DFT results

When Ir4VMg3 (R-3m, no. 166) is calculated with GGA-PBEsol, the DOS within ~0.2 eV of E_F is 0.400 states/eV per atom. We ran HISS on Pt2ZnSi2 (C2/m) and found that its DOS within ~0.2 eV of E_F is 0.206 states/eV per atom, its G_VRH is 75.79 GPa, its E_Hill is 198.1 GPa, its ν_H is 0.307, its longitudinal wave velocity of the polycrystalline aggregate is 5.031 km s⁻¹ and its polycrystalline shear wave velocity is 2.656 km s⁻¹. We ran GGA-PBEsol on NiIr5 (Amm2, no. 38) and found that its DOS within ~0.2 eV of E_F is 1.339 states/eV per atom. We ran AM05 on Cu4PdSr (P-6m2, no. 187) (+1.5% biaxial strain in the (0001) plane) (remark: doubtful: the k-mesh, or the interpolation on it, may be too coarse) and found that its DOS within ~0.2 eV of E_F is 0.309 states/eV per atom. When Pt4RhSc5 (P4/mmm, no. 123) is calculated with HSE06, the DOS within ~0.2 eV of E_F is 0.380 states/eV per atom. When CaBi2NbO6 (R3) is calculated with SCAN, the DOS within ~0.2 eV of E_F is 0.212 states/eV per atom. We ran HSE06 on MoW5Nb (Fmm2, no. 42) (+0.75% biaxial strain in the (001) plane) and found that its DOS within ~0.2 eV of E_F is 0.326 states/eV per atom, its strain energy is 2.760 meV per atom and its average in-plane stress (tensile positive) is 3.806 GPa. We ran mBEEF on TiLa4AsTe2 (P2/m, no. 10) and found that its DOS within ~0.2 eV of E_F is 0.480 states/eV per atom, its spin polarization near the Fermi level is 2.64 % and its maximum local spin moment is 2.143 Bohr magnetons. We ran GGA-PBEsol on ordered Ba0.5Ca1.5SnSb2 (C2, no. 5) (at 4 GPa) and found that its DOS within ~0.2 eV of E_F is 0.378 states/eV per atom. We ran GGA-PBEsol on Pd5AgCu3 (I-4m2, no. 119) (remark: doubtful) and found that its DOS within ~0.2 eV of E_F is 1.347 states/eV per atom. When AuUAs2 (P4/nmm, no. 129) is calculated with r²SCAN, the DOS within ~0.2 eV of E_F is 0.706 states/eV per atom, the spin polarization near the Fermi level is 77.96 % and the maximum local spin moment is 2.276 Bohr magnetons. When Nb4VCo5 (P4/mmm) is calculated with BEEF-vdW, the DOS within ~0.2 eV of E_F is 1.101 states/eV per atom. When AlNi4U (F-43m, no. 216) is calculated with LDA+SOC, the DOS within ~0.2 eV of E_F is 1.286 states/eV per atom. When GaIn3N3Sb (P3m1, no. 156) (on the lattice of In3AlN3Sb) is calculated with LDA, the DOS within ~0.2 eV of E_F is 0.213 states/eV per atom. When LuTe (P-6m2) is calculated with HSE06, the DOS within ~0.2 eV of E_F is 0.849 states/eV per atom and the average v_F is 4.476 10⁵ m/s. We ran MGGAC on MnZrTe4 (P-3m1, no. 164) and found that its DOS within ~0.2 eV of E_F is 0.348 states/eV per atom, its spin polarization near the Fermi level is 61.81 % and its maximum local spin moment is 3.745 Bohr magnetons. We ran HSE06 on SnMn8 (I4/mmm, no. 139) (+1% uniaxial strain along [001]) and found that its DOS within ~0.2 eV of E_F is 0.469 states/eV per atom, its strain energy is 0.748 meV per atom and its uniaxial stress σ (positive in tension) is 2.172 GPa. When a nanosheet of SnZrS2Se2 (+1% biaxial strain in its plane) is calculated with WC, the DOS within ~0.2 eV of E_F is 0.139 states/eV per atom. When PtPd2W (I4/mmm, no. 139) (+4.5% biaxial strain in the (001) plane) is calculated with WC, the DOS within ~0.2 eV of E_F is 0.784 states/eV per atom and the average v_F is 3.662 10⁵ m/s. We ran AM05 on Mo5Nb2 (R-3m, no. 166) and found that its DOS within ~0.2 eV of E_F is 0.496 states/eV per atom. We ran LDA on VGe2 (P6_222, no. 180) and found that its DOS within ~0.2 eV of E_F is 0.628 states/eV per atom and its energy per atom referenced to the MoSi2-type structure is -45.14 meV per atom. When PdNi3Pt3Si2 (I-4m2, no. 119) (at 6 GPa) is calculated with MS-PBEl, the DOS within ~0.2 eV of E_F is 0.753 states/eV per atom. We ran GGA-PBEsol on YZr2Se4 (P2/m, no. 10) and found that its DOS within ~0.2 eV of E_F is 0.485 states/eV per atom. When In2Hg2MgSr (P-3m1, no. 164) (on the lattice of SrMgAg2In2) is calculated with HSE06, the DOS within ~0.2 eV of E_F is 0.315 states/eV per atom. When NiPd2Sn4 (Cm) (-4.5% biaxial strain in the (010) plane) is calculated with BEEF-vdW, the DOS within ~0.2 eV of E_F is 0.392 states/eV per atom. We ran r²SCAN on NiPdCo2Fe4 (P4mm, no. 99) (at 6 GPa) and found that its DOS within ~0.2 eV of E_F is 0.609 states/eV per atom, its spin polarization near the Fermi level is -59.90 % and its maximum local spin moment is 3.070 Bohr magnetons. We ran GGA-PBEsol on WAu5 (P-62m) and found that its DOS within ~0.2 eV of E_F is 0.578 states/eV per atom. We ran LDA on MoPbF6 (Fm-3m, no. 225) and found that its DOS within ~0.2 eV of E_F is 0.997 states/eV per atom, its spin polarization near the Fermi level is 100 %, its maximum local spin moment is 1.572 Bohr magnetons and its energy difference ΔE with respect to the R-3m phase is 114.2 meV per atom. When Pt3Pd2Co3 (P3m1, no. 156) is calculated with SCAN+rVV10, the DOS within ~0.2 eV of E_F is 0.900 states/eV per atom, the spin polarization near the Fermi level is -59.34 % and the maximum local spin moment is 2.170 Bohr magnetons. We ran GW (G0W0@PBE) on gamma-MoC and found that its DOS within ~0.2 eV of E_F is 0.190 states/eV per atom and its average v_F is 5.431 10⁵ m/s. We ran MGGAC on BiScBa2N6 (P4/mmm, no. 123) (+1.6% uniaxial strain along [110]) and found that its DOS within ~0.2 eV of E_F is 1.051 states/eV per atom. We ran GGA-PBEsol on TaVCo3Cu (R3m) and found that its DOS within ~0.2 eV of E_F is 1.250 states/eV per atom.